compound; space group; functional; remark; E_f [eV/atom]
LiLa2AgO2S2; P-4m2; PBEsol; -; -2.32
W3S4Se2; P3m1; vdW-DF2; doubtful: it includes the strain energy of another functional's geometry; -0.63
ScGeTe4; Cmc2_1; LDA; doubtful: it includes the strain energy of another functional's geometry; -0.49
IrCo6Pt5; Cmmm; SevenNet-l3i5 (machine-learned potential); -; -0.08
CuTi2Te4; C2/m; optB88-vdW; doubtful: it includes the strain energy of another functional's geometry; -0.55
HfRhIn5; P4/mmm; PBEsol; -; -0.24
ordered Ti0.25Zr0.75O2; P-4m2; LAK; doubtful: it includes the strain energy of another functional's geometry; -3.61
Pb6Se5Te; P-3m1; r²SCAN; -; -0.65
CdMgSSe; R3m; PBEsol; -; -0.95
RbCuInF6; P-31c; PBEsol; -; -2.23
MgB2GeO6; R-3; LDA; doubtful: it includes the strain energy of another functional's geometry; -2.64
PdPtNi2Ge2; P4mm; RPA@r2SCAN; -; -0.40